- diamond cubic Si, Ge_Si–Cr_i pair, charge +1, spin 5/2, about C2v symmetry, nucleus: Si with 4 Si at 2.35 to 2.42 Å and 1 Cr at 2.74 Å, 2.74 Å from the atom with the most spin: DD-PBE0 on HSE06 geometries Voronoi spin population of the atom 0.064 electrons